Simulation summary

crystal; system; functional; remark; result
aqueous cleavage of the Si-O bond of Si(CH3)2-O in the ring Si(CH3)2O(SiH2O) (a cluster model of a low-k organosilicate) by F⁻; 3 additional explicit water molecules, 1 M etchant, associative mechanism; DLPNO-CCSD(T)/CBS//B3LYP-D4 plus ωB97M-V/SMD solvation; "this method missed its lab check; the change with temperature is unreliable"; log10 of the pseudo-first-order Eyring rate constant per bond in s⁻¹ at 80 °C and 1 mol/L etchant 5.6
the aqueous cleavage of the Si-O bond of Si(OH)F2-OH by two HF; 3 further explicit waters, etchant at 1 mol/L, its parts already together, associative path; PBE0-D3(BJ)/SMD//B3LYP-D4; "this method missed its lab check; the change with temperature is unreliable"; lg(k/s⁻¹) per bond from Eyring theory at 80 °C and c(preassociated etchant) = 1 mol/L 4.9
Si–O bond cleavage in SiF3-OSi(OH)3 (a cluster model of SiO2) by F⁻ in aqueous solution; 4 additional explicit water molecules, 1 M etchant, associative mechanism; ωB97M-V/C-PCM//B3LYP-D4; "this method missed its lab check; the change with temperature is unreliable"; log10 of the pseudo-first-order Eyring rate constant per bond in s⁻¹ at 80 °C and 1 mol/L etchant 5.7
Si-Si bond cleavage in SiH2(SiH3)-SiH3 (a cluster model of silicon) by F⁻ in aqueous solution; 2 additional explicit water molecules, 1 M etchant, associative mechanism; LC-ωPBE-D3(BJ)/SMD//B3LYP-D4; "this method missed its lab check; the change with temperature is unreliable; rough, as its top isn't a saddle"; log10 of the pseudo-first-order Eyring rate constant per bond in s⁻¹ at 80 °C and 1 mol/L etchant -4.1
Ta–O bond cleavage in TaO(OH)2-OTaO(OH)2 (a cluster model of Ta2O5) by F⁻ in aqueous solution; no further explicit waters, etchant at 1 mol/L, a path on which the metal first binds the new group; LC-ωPBE-D3(BJ)/SMD//B3LYP-D4; "this method missed its lab check; the change with temperature is unreliable; the metal has fewer neighbors than in many solids, so may react far more easily than its film; the metal may hold too few waters; with so few waters the barrier may be far off; ωB97M-V's barriers on metals are below measured ones; forms with a further bridge, which can be much lower, were left out"; log10 of the pseudo-first-order Eyring rate constant per bond in s⁻¹ at 80 °C and 1 mol/L etchant 0.5
reaction in which H2O2 in water oxidizes the cadmium–tellurium bond of the CdTe model cluster Cd(OH)(H2O)2-TeH; 3 additional explicit water molecules, 1 M etchant, stepwise oxidation; r2SCAN-D4/SMD//B3LYP-D4; "this method missed its lab check; the change with temperature is unreliable; B3LYP-D4 and ωB97M-V disagree, so the saddle may be misplaced; the metal has fewer neighbors than in many solids, so may react far more easily than its film; the metal may hold too few waters; ωB97M-V's barriers on metals are below measured ones"; log10 of the pseudo-first-order Eyring rate constant per bond in s⁻¹ at 80 °C and 1 mol/L etchant 5.7
the aqueous cleavage of the Al-O bond of [Al(OH)3-OSi(OH)3]⁻ (a cluster model of a silicate of Al) by H2O2 (keeping its O-O bond); 3 further explicit waters, etchant at 1 mol/L, a path on which the metal first binds the new group; LC-ωPBE-D3(BJ)/SMD//B3LYP-D4; "this method missed its lab check; the change with temperature is unreliable; the metal has fewer neighbors than in many solids, so may react far more easily than its film; the metal may hold too few waters; ωB97M-V's barriers on metals are below measured ones; forms with a further bridge, which can be much lower, were left out"; log10 of the pseudo-first-order Eyring rate constant per bond in s⁻¹ at 80 °C and 1 mol/L etchant 0.4
W-N cleavage by aqueous HF2⁻ etchant on surface-oxidized W nitride (surface cluster model WO2(OH)-NHWO2OH); microsolvated by 3 extra waters, 1 mol/L etchant, metal binds the entering ligand first; PBE0-D3(BJ)/SMD//B3LYP-D4; "this method missed its lab check; the change with temperature is unreliable; the metal has fewer neighbors than in many solids, so may react far more easily than its film; the metal may hold too few waters; ωB97M-V's barriers on metals are below measured ones; forms with a further bridge, which can be much lower, were left out"; log10 of the pseudo-first-order Eyring rate constant per bond in s⁻¹ at 80 °C and 1 mol/L etchant 9.5
aqueous cleavage of the Si-O bond of Si(CH3)3-OH (a cluster model of a low-k organosilicate) by OH⁻; 3 additional explicit water molecules, 1 M etchant, associative mechanism; r2SCAN-D4/SMD//B3LYP-D4; "this method missed its lab check; the change with temperature is unreliable"; log10 of the pseudo-first-order Eyring rate constant per bond in s⁻¹ at 80 °C and 1 mol/L etchant 0.0
Si-O bond breaking in SiH(CH3)2-OSiH3 by water attack in aqueous solution, as a cluster model of a silylated oxide or low-k film; model with 3 extra explicit waters, reacting directly in pure water without forming an adduct; ωB97M-V/C-PCM//B3LYP-D4; "this method missed its lab check; the change with temperature is unreliable"; "per-bond log10 TST rate (rate in s⁻¹) in water alone at T = 80 °C -7.6; per-bond log10 TST rate (rate in s⁻¹) in water alone at T = 160 °C -5.5"
splitting of the Ge-Ge bond by HF under aqueous conditions in the GeH2(GeH3)-GeH3 cluster representing germanium; no additional explicit waters, 1 M etchant, direct pathway without adduct formation; LC-ωPBE-D3(BJ)/SMD//B3LYP-D4; "this method missed its lab check; the change with temperature is unreliable; ωB97M-V's barriers for Ge and SiGe are far above those from measured etch rates"; log10 of the pseudo-first-order Eyring rate constant per bond in s⁻¹ at 80 °C and 1 mol/L etchant -16.9
F⁻-assisted aqueous reaction SiF3-N(SiH3)2 + H2O (Si–N cleavage, silicon nitride cluster model); 3 additional explicit water molecules, 1 M etchant, associative mechanism; LC-ωPBE-D3(BJ)/SMD//B3LYP-D4; "this method missed its lab check; the change with temperature is unreliable; another of the molecules may react from a side branch more easily; ωB97M-V's Si-N barriers are far below those from measured etch rates"; log10 of the pseudo-first-order Eyring rate constant per bond in s⁻¹ at 80 °C and 1 mol/L etchant 3.3